Simulation summary

Q: What does harmonic transition-state theory on optB88-vdW//rev-vdW-DF2 give for the reaction CO2* → CO* + O* on Mo(321) precovered with 9.0 CO per nm² (1.11 nm² cell) (remark: the same calculation in rev-vdW-DF2 missed its lab check on clean surfaces' barriers; the layer rearranges into a higher form than its reference, and a lower one may exist; the layer has a lower arrangement that the search missed; the barrier may be far too high, as the path may not begin at the reactant's lowest pose; the search may have missed a lower arrangement of the layer)?
A: The base-10 logarithm of the forward reaction rate constant in s⁻¹ at 200 °C is 7.5, the base-10 logarithm of the forward reaction rate constant in s⁻¹ at 300 °C is 8.7 and the base-10 logarithm of the forward reaction rate constant in s⁻¹ at 400 °C is 9.5.

Task: estimate the harmonic transition-state theory on rev-vdW-DF2 result for SiOC(CF₃)(CHC(CF₃)(O))* → hfac* + Si* on the Ir(100) surface (hfac: hexafluoroacetylacetonate) (remark: this method missed its lab check on barriers).
Answer: base-10 logarithm of the forward reaction rate constant in s⁻¹ at 200 °C 8.6, base-10 logarithm of the forward reaction rate constant in s⁻¹ at 300 °C 9.4, base-10 logarithm of the forward reaction rate constant in s⁻¹ at 400 °C 9.9 and log10 of the reverse reaction rate per site in s⁻¹ at unit coverages and 300 °C 4.6

Q: What does harmonic transition-state theory on optB88-vdW//rev-vdW-DF2 give for the elementary step CHCHCHCHCHCHO* + * → CHCHCCHCHCHO* + H* on Rh(100) (remark: the same calculation in rev-vdW-DF2 missed its lab check on barriers)?
A: The base-10 logarithm of the forward reaction rate constant in s⁻¹ at 200 °C is 8.0, the base-10 logarithm of the forward reaction rate constant in s⁻¹ at 300 °C is 8.9, the base-10 logarithm of the forward reaction rate constant in s⁻¹ at 400 °C is 9.5 and the log10 of the reverse reaction rate per site in s⁻¹ at unit coverages and 300 °C is 7.0.

Task: estimate the harmonic transition-state theory on RPBE//rev-vdW-DF2 result for the reaction SiI3CH3* → SiI2CH3* + I* on Si/Ti-terminated Ti5Si3(0001) (remark: the program warned about an electronic state; it probably has a faster way to split; DFT didn't follow the whole path).
Answer: base-10 logarithm of the forward reaction rate constant in s⁻¹ at 200 °C 10.3, base-10 logarithm of the forward reaction rate constant in s⁻¹ at 300 °C 10.7, base-10 logarithm of the forward reaction rate constant in s⁻¹ at 400 °C 11.0, log10 of the reverse reaction rate per site in s⁻¹ at unit coverages and 300 °C -15.0 and log10 of the reactive sticking probability at 300 °C -4.0

Task: estimate the harmonic transition-state theory on optB88-vdW//rev-vdW-DF2 result for Ru(C₆H₆)(chd)* → Ru(cyclo[CCHCHCHCHCH])(chd)* + H* on Ru(101̄5), CO precoverage 5.9 nm⁻² (1.69 nm² cell, chd: 1,3-cyclohexadiene) (remark: the same calculation in rev-vdW-DF2 missed its lab check on clean surfaces' barriers; an adsorbate's ring lies on the surface, and has nearly left its metal; may be too fast, as any rise to the separated fragments isn't counted).
Answer: base-10 logarithm of the forward reaction rate constant in s⁻¹ at 200 °C 7.3, base-10 logarithm of the forward reaction rate constant in s⁻¹ at 300 °C 8.4 and base-10 logarithm of the forward reaction rate constant in s⁻¹ at 400 °C 9.1

Q: What does harmonic transition-state theory on r²SCAN+rVV10//rev-vdW-DF2 give for the reaction Hf(N(CH3)2)2(NH3)(Cp)* → Hf(N(CH3)2)2(NH2)(Cp)* + H* on Hf/N-terminated HfN(100) (remark: the same calculation in rev-vdW-DF2 missed its lab check on barriers; the barrier may be too low, as DFT didn't follow the whole path)?
A: The base-10 logarithm of the forward reaction rate constant in s⁻¹ at 200 °C is 3.6, the base-10 logarithm of the forward reaction rate constant in s⁻¹ at 300 °C is 5.3, the base-10 logarithm of the forward reaction rate constant in s⁻¹ at 400 °C is 6.5 and the log10 of the reverse reaction rate per site in s⁻¹ at unit coverages and 300 °C is -11.3.

Task: estimate the harmonic transition-state theory on rev-vdW-DF2 result for the reaction Al(dmap)Cl* → AlCl* + dmap* on Al-terminated Ni2Al3(10-11) (dmap: 1-dimethylamino-2-propoxide) (remark: this method missed its lab check on barriers; DFT didn't follow the whole path).
Answer: base-10 logarithm of the forward reaction rate constant in s⁻¹ at 200 °C 0.0, base-10 logarithm of the forward reaction rate constant in s⁻¹ at 300 °C 2.3, base-10 logarithm of the forward reaction rate constant in s⁻¹ at 400 °C 3.8 and log10 of the reverse reaction rate per site in s⁻¹ at unit coverages and 300 °C 1.6

Q: What does harmonic transition-state theory on RPBE//rev-vdW-DF2 give for dissociation of Cl from adsorbed SiClOC(CH₃)(CHC(CH₃)(O)), leaving SiOC(CH₃)(CHC(CH₃)(O))* with Cl* also adsorbed, on the Co/Si-terminated (110) facet of CoSi₂?
A: The base-10 logarithm of the forward reaction rate constant in s⁻¹ at 200 °C is 1.1, the base-10 logarithm of the forward reaction rate constant in s⁻¹ at 300 °C is 3.2, the base-10 logarithm of the forward reaction rate constant in s⁻¹ at 400 °C is 4.6 and the log10 of the reverse reaction rate per site in s⁻¹ at unit coverages and 300 °C is 4.7.